Computed values

We ran DFT (r2SCAN) on Hf-site W next to Hf-site Y (W_Hf–Y_Hf) in monoclinic hafnia (charge +1, atom: Y with 7 O at 2.15 to 2.37 Å, part of the defect) and found that its QTAIM atomic charge of Y in the ground state is 2.24 e. We ran DFT (r2SCAN) on La on Zr's site next to Y on Zr's site in HfZrO4 (Pc) (polar orthorhombic phase, Hf and Zr in alternate (001) planes, charge 0, atom: Y with 8 O at 2.11 to 3.06 Å, part of the defect) and found that its QTAIM atomic charge of Y in the ground state is 2.21 e.